First-principles data

At the r2SCAN+U level, NaMoO2 (R-3m, no. 166) shows a magnetic moment per atom of 0.00 μB per atom.
At the r2SCAN+rVV10 level, CdAl4As4S (Cm, no. 8) shows a magnetic moment per atom of 0.00 μB per atom.
At the r2SCAN level, Ba3IrO6 (C2/m, no. 12) shows a magnetic moment per atom of 0.00 μB per atom.
At the HSE06 level, Na2ZrTeO6 (R-3, no. 148) shows a magnetic moment per atom of 0.00 μB per atom.
According to r2SCAN, Nd2Al3Si (P6/mmm, no. 191) (remark: 4f moments left out) has a magnetic moment per atom of 0.00 μB per atom.
At the HSEsol level, Ag2BeSnTe4 (I-42m, no. 121) shows a magnetic moment per atom of 0.00 μB per atom.
At the r2SCAN level, AsTeSe2 (P1, no. 1) shows a magnetic moment per atom of 0.00 μB per atom.
According to r2SCAN+rVV10, MgSnP2 (I-42d, no. 122) has a magnetic moment per atom of 0.00 μB per atom.
According to r2SCAN, Fe2Si3 (P-3m1) has a magnetic moment per atom of 0.00 μB per atom.
According to BEEF-vdW, Heusler Cu2HfAl (Fm-3m, no. 225) has a magnetic moment per atom of 0.00 μB per atom.
At the r2SCAN+rVV10 level, InAl2Sb3 (Cc, no. 9) shows a magnetic moment per atom of 0.00 μB per atom.
At the r2SCAN+rVV10 level, Ag2CdSiS4 (Pmn21, no. 31) shows a magnetic moment per atom of 0.00 μB per atom.
According to r2SCAN, BaSn3 (I4/mmm, no. 139) has a magnetic moment per atom of 0.00 μB per atom.
According to r2SCAN, TaFe2 (P63/mmc, no. 194) has a magnetic moment per atom of 1.44 μB per atom.
According to r2SCAN, ordered CdGe0.5Si0.5As2 (I-4, no. 82) has a magnetic moment per atom of 0.00 μB per atom.
According to r2SCAN, weberite Sr2Sb2O7 has a magnetic moment per atom of 0.00 μB per atom.
At the r2SCAN level, β-PtO2 (Pnnm) shows a magnetic moment per atom of 0.00 μB per atom.
At the r2SCAN level, Sr3Fe2O7 (Cmcm) (remark: the magnetic order is undecided) shows a magnetic moment per atom of 0.66 μB per atom.
According to r2SCAN, Ba2(BO3)Br (P-3m1, no. 164) has a magnetic moment per atom of 0.00 μB per atom.
According to r2SCAN, K2NaSb (P63/mmc) has a magnetic moment per atom of 0.00 μB per atom.
At the r2SCAN level, LuCrO3 (Pnma, no. 62) shows a magnetic moment per atom of 0.00 μB per atom.
According to r2SCAN, NaMgAs (P4/nmm) has a magnetic moment per atom of 0.00 μB per atom.
According to r2SCAN, YCuTe2 (P3m1, no. 156) has a magnetic moment per atom of 0.00 μB per atom.
According to r2SCAN, L10 CoPd has a magnetic moment per atom of 1.19 μB per atom. Experiment gives CoPd (Fm-3m) a saturation moment per atom of 1.16 μB (extrapolated to 0 K and infinite field, magnetic induction).
According to HSE06, LiNi3AlO5 (C2/m) has a magnetic moment per atom of 0.00 μB per atom.
According to r2SCAN, Y3IrO6 (R-3) has a magnetic moment per atom of 0.00 μB per atom.
At the r2SCAN+U level, CuFeO3 (Pmma) shows a magnetic moment per atom of 0.00 μB per atom.
At the r2SCAN+rVV10 level, Sc2PtSn (Fm-3m, no. 225) shows a magnetic moment per atom of 0.00 μB per atom.
At the r2SCAN level, Rb2K(CO3)F (C2, no. 5) shows a magnetic moment per atom of 0.00 μB per atom.
According to r2SCAN, Hf2NbIn (P4/mmm, no. 123) has a magnetic moment per atom of 0.00 μB per atom.
At the r2SCAN level, CaAu3Si (P4/nmm, no. 129) shows a magnetic moment per atom of 0.00 μB per atom.
According to r2SCAN+U+rVV10, K3CoI5 (Pnma, no. 62) has a magnetic moment per atom of 0.00 μB per atom.